Sb<sub>2</sub>S<sub>3</sub> (#62), -1.5% uniaxial strain parallel to [010] | PBE0 | theoretical min. direct gap 2.406 eV; vs measured: unstrained Sb2S3 (Pnma): smallest direct gap = 1.72 eV (single crystal, direct, optical absorption)
WMo<sub>2</sub>S<sub>6</sub> (#8), uniaxial ε_[010] = +1.5%, ε<sub>⊥</sub> = 0 | GFN1-xTB (tight binding) (remark: doubtful: it relaxed to a cell whose proportions differ from the given one's by over 8%) | theoretical min. direct gap 1.497 eV
LaYGa2O6 (P4/mmm) | RPBE | theoretical min. direct gap 3.587 eV
ordered InSe<sub>0.5</sub>S<sub>0.5</sub> (#31) | HSE06@PBE | theoretical min. direct gap 2.158 eV